Calculated properties

Calculations on dhcp copper (uniaxial strain ∥ [11-20]: +1.5%) with LDA yield a D(E_F) of 0.306 states/eV per atom, an average electron speed at the Fermi level of 9.804 10⁵ m/s, a strain energy per atom of 0.951 meV/atom and a uniaxial stress (+ tensile, − compressive) of 2.137 GPa.
Calculations on ordered W0.5Mo0.5O2 in Cmmm with r2SCAN yield a D(E_F) of 0.281 states/eV per atom.